Q: What does r2SCAN+rVV10 give for antipolar orthorhombic (Pbca) HfO2 with La on 6.25% of the cation sites and compensating vacancies on 1.56% of the O sites (clamped to the polar phase's (111) plane at -2% biaxial strain, in its own lowest orientation, one quasi-random Hf30La2O63 cell) (remark: not checked against measurements)?
A: The shortest edge length of the pseudo-cubic unit cell is 4.981 Å, the middle pseudocubic lattice parameter is 5.050 Å and the longest edge of the pseudocubic cell is 5.216 Å.

Task: estimate the r2SCAN+rVV10 result for substoichiometric antipolar Pbca ZrO₂ missing 1.56% of its oxygen atoms, with the vacancies uncompensated (constrained to polar-phase (111) (ε_biaxial = 0%), own most stable orientation, Zr₃₂O₆₃ per cell) (remark: not checked against measurements).
Answer: shortest edge length of the pseudo-cubic unit cell 5.043 Å, middle pseudocubic lattice parameter 5.074 Å and longest edge of the pseudocubic cell 5.265 Å

Task: estimate the GGA-PBEsol result for monoclinic (P21/c) ZrO2 with Al on 12.5% of the cation sites and compensating vacancies on 3.12% of the O sites (clamped to the polar phase's (001) plane at -2% biaxial strain, in its own lowest orientation, one quasi-random Zr28Al4O62 cell) (remark: not checked against measurements).
Answer: shortest edge length of the pseudo-cubic unit cell 4.909 Å, middle pseudocubic lattice parameter 5.155 Å and longest edge of the pseudocubic cell 5.294 Å